Crystal & Space group & System & Functional & Remark & Result \\
\hline
monoclinic HfO$_2$ & - & complex of C at the O position and Sn at the Hf position (C$_{\mathrm{O}}$–Sn$_{\mathrm{Hf}}$), charge -1, spin 1/2, on the O site with 4 Hf at a mean 2.20 Å, about C1 symmetry, nucleus: O with 3 Hf at 2.08 to 2.14 Å, 2.68 Å from the atom with the most spin & hybrid DFT (HSE06) & this charge is never the stable one & isotropic hyperfine interaction with the oxygen-17 nucleus -14.0 MHz; anisotropic ¹⁷O hyperfine coupling constant b (A∥ = a + 2b) -7.25 MHz; ¹⁷O quadrupole coupling constant 1.59 MHz; η$_{EFG}$ 0.60; Voronoi spin population of the atom 0.044 electrons; local s-channel spin population (PAW-sphere projection) 0.002 electrons \\
α-Al$_2$O$_3$ & - & Ta at the Al position (Ta$_{\mathrm{Al}}$), charge -1, spin 3/2, about C3 symmetry, nucleus: O with 4 Al at 1.85 to 2.00 Å, 3.23 Å from the atom with the most spin, mean of 3 alike & DD-PBE0 on HSE06 geometries & - & isotropic hyperfine interaction with the oxygen-17 nucleus -1.83 MHz; anisotropic ¹⁷O hyperfine coupling constant b (A∥ = a + 2b) -0.52 MHz; ¹⁷O quadrupole coupling constant 2.29 MHz; Voronoi spin population of the atom 0.016 electrons \\
monoclinic ZrO2 & P21/c & Al on Zr's site next to a vacancy of O, charge +2, spin 1/2, on the O site with 3 Zr at a mean 2.09 Å, about C1 symmetry, nucleus: O with 3 Zr at 2.07 to 2.16 Å, 2.76 Å from the atom with the most spin & hybrid DFT (HSE06) & - & isotropic hyperfine interaction with the oxygen-17 nucleus -6.07 MHz; anisotropic ¹⁷O hyperfine coupling constant b (A∥ = a + 2b) -3.54 MHz; ¹⁷O quadrupole coupling constant -0.83 MHz; η$_{EFG}$ 0.35; Voronoi spin population of the atom 0.018 electrons; local s-channel spin population (PAW-sphere projection) 0.001 electrons \\
C-type Y$_2$O$_3$ & - & complex of N at the O position and Si at the Y position (N$_{\mathrm{O}}$–Si$_{\mathrm{Y}}$), charge +3, spin 1/2, on the Y site with 6 O at a mean 2.28 Å, about C1 symmetry, nucleus: O with 1 Si at 1.66 Å and 3 Y at 2.35 to 2.59 Å, 2.61 Å from the atom with the most spin & PBEsol on HSE06 geometries & - & isotropic hyperfine interaction with the oxygen-17 nucleus -4.32 MHz; anisotropic ¹⁷O hyperfine coupling constant b (A∥ = a + 2b) -3.77 MHz; ¹⁷O quadrupole coupling constant -2.87 MHz; Voronoi spin population of the atom 0.023 electrons \\
MgO & - & complex of Ti at the Mg position and a missing O atom (Ti$_{\mathrm{Mg}}$–V$_{\mathrm{O}}$), charge -1, spin 3/2, about C4v symmetry, nucleus: O with 5 Mg at 2.07 to 2.09 Å and 1 Ti at 2.36 Å, 2.36 Å from the atom with the most spin & hybrid DFT (HSE06) & - & isotropic hyperfine interaction with the oxygen-17 nucleus 0.58 MHz; anisotropic ¹⁷O hyperfine coupling constant b (A∥ = a + 2b) 0.15 MHz; ¹⁷O quadrupole coupling constant -0.14 MHz; η$_{EFG}$ 0.00; Voronoi spin population of the atom 0.022 electrons \\
zircon-type HfSiO$_4$ & - & complex of Al at the Si position and an interstitial H atom (Al$_{\mathrm{Si}}$–H$_{\mathrm{i}}$), charge -1, spin 1/2, about C1 symmetry, nucleus: O with 1 Si at 1.64 Å and 2 Hf at 2.15 to 2.19 Å, 2.1 Å from the atom with the most spin & DD-PBE0 on HSE06 geometries & this charge is never the stable one & isotropic hyperfine interaction with the oxygen-17 nucleus -36.4 MHz; anisotropic ¹⁷O hyperfine coupling constant b (A∥ = a + 2b) -9.10 MHz; ¹⁷O quadrupole coupling constant -2.87 MHz; Voronoi spin population of the atom 0.051 electrons \\
ordered Hf$_{0.5}$Zr$_{0.5}$O$_2$ & Pc & complex of Al at the Hf position and Ta at the Hf position (Al$_{\mathrm{Hf}}$–Ta$_{\mathrm{Hf}}$), polar orthorhombic phase, Hf and Zr in alternate (001) planes, charge -1, spin 1/2, about C1 symmetry, nucleus: O with 1 Ta at 2.04 Å, 1 Zr at 2.12 Å and 1 Hf at 2.16 Å, 2.04 Å from the atom with the most spin & hybrid DFT (HSE06) & - & isotropic hyperfine interaction with the oxygen-17 nucleus 4.14 MHz; anisotropic ¹⁷O hyperfine coupling constant b (A∥ = a + 2b) -3.68 MHz; ¹⁷O quadrupole coupling constant 2.57 MHz; η$_{EFG}$ 0.10; Voronoi spin population of the atom 0.042 electrons; local s-channel spin population (PAW-sphere projection) -0.001 electrons \\
rutile TiO$_2$ & P4$_2$/mnm & Os at the Ti position (Os$_{\mathrm{Ti}}$), charge 0, spin 1, about D2h symmetry, nucleus: O with 3 Ti at 1.95 to 1.97 Å, 4.08 Å from the atom with the most spin, mean of 8 alike & DD-PBE0 on HSE06 geometries & - & isotropic hyperfine interaction with the oxygen-17 nucleus -0.24 MHz; anisotropic ¹⁷O hyperfine coupling constant b (A∥ = a + 2b) -0.31 MHz; ¹⁷O quadrupole coupling constant 1.45 MHz; Voronoi spin population of the atom 0.003 electrons \\
beta-Ga$_2$O$_3$ & - & complex of Ca at the Ga position and an interstitial Li atom (Ca$_{\mathrm{Ga}}$–Li$_{\mathrm{i}}$), charge +1, spin 1/2, on the Ga site with 6 O at a mean 2.00 Å, about C1 symmetry, nucleus: O with 2 Ga at 1.91 to 2.07 Å and 1 Ca at 2.31 Å, with the most spin & DD-PBE0 on HSE06 geometries & - & isotropic hyperfine interaction with the oxygen-17 nucleus -57.4 MHz; anisotropic ¹⁷O hyperfine coupling constant b (A∥ = a + 2b) -128 MHz; ¹⁷O quadrupole coupling constant -14.4 MHz; Voronoi spin population of the atom 0.865 electrons \\